wurtzite GaN (space group P63mc), vacancy of N, charge +2, spin 1/2, about C3v symmetry, nucleus: Ga with 4 N at 1.93 to 2.00 Å, 5.3 Å from the atom with the most spin, mean of 3 alike by DD-PBE0 on HSE06 geometries (remark: this charge is never the stable one) → ⁶⁹Ga quadrupolar coupling constant CQ 17.2 MHz, integrated spin magnetization in the atom's Voronoi volume 0.003 electrons
beta-Ga2O3 (space group C2/m), Ge on Ga's site next to a vacancy of Ga, charge -1, spin 1/2, on the Ga site with 4 O at a mean 1.84 Å and the Ga site with 4 O at a mean 1.84 Å, about Cs symmetry, nucleus: Ga with 4 O at 1.84 Å, 4.23 Å from the atom with the most spin by DFT-HSE06 (remark: this charge is never the stable one) → ⁶⁹Ga quadrupolar coupling constant CQ 18.0 MHz, quadrupolar asymmetry parameter ηQ 0.82, integrated spin magnetization in the atom's Voronoi volume 0.004 electrons, Ns↑ − Ns↓ in the atom's PAW sphere 0.001 electrons, p-orbital spin population in the atom's PAW sphere 0.004 electrons, d-orbital spin population in the atom's PAW sphere 0.002 electrons
monoclinic InGaZnO4 (space group P2/m), H_{i}-O_{i} complex, Ga and Zn ordered in rows, charge 0, spin 1/2, about C1 symmetry, nucleus: Ga with 4 O at 1.82 to 1.86 Å, 1.82 Å from the atom with the most spin by PBEsol on HSE06 geometries (remark: this charge is never the stable one) → ⁶⁹Ga quadrupolar coupling constant CQ -13.8 MHz, integrated spin magnetization in the atom's Voronoi volume -0.002 electrons